- Hf2FePtSb2 in I-42d, -2.4% biaxial strain in the (001) plane: PBEsol mean electron mass 1.82 m_e
- RbLaSe2 in R-3m, on the lattice of RbLaS2: LMBJ (remark: doubtful) mean electron mass 1.48 m_e
- ordered RuAs1.5P0.5 in Pm: r2SCAN mean electron mass 0.72 m_e
- SnAl4GeTe2 in I-4: LMBJ (remark: doubtful) mean electron mass 0.22 m_e
- CS2 in Cmce, at 1.5 GPa: MS1 (remark: doubtful) mean electron mass 0.93 m_e
- SiO2 in Cc: HSE06 mean electron mass 0.57 m_e; vs experimental value: SiO2 (amorphous): electron mass 0.5 m_e (film, tunnelling effective mass, thermally grown thin oxide, Fowler-Nordheim tunnelling)
- BiAlO3 in P-3m1: PBEsol mean electron mass 0.37 m_e
- rhombohedral Bi2Te3 in R-3m, +2.4% uniaxial strain along [0001], other dimensions held: r2SCAN+D3(BJ) mean electron mass 0.13 m_e; vs experimental value: unstrained Bi2Te3 (tetradymite, R-3m): electron mass 0.58 m_e (density-of-states)
- Ge4SnS3Te2 in R3m: r2SCAN+rVV10 mean electron mass 0.30 m_e
- MgSnO2 in P21/m: r2SCAN mean electron mass 0.63 m_e
- C4H10F4SiS2 in P21/c: LDA mean electron mass 1.25 m_e
- TaLi7O6 in R3: vdW-DF-C09 (remark: doubtful) mean electron mass 2.40 m_e